When CuOHF (P2₁, No. 4) is calculated with DFT-r2SCAN, the volumetric mass density is 4.53 g/cm³, the energy relative to competing phases is 23 meV per atom and the E_coh per atom is 3.77 eV atom⁻¹.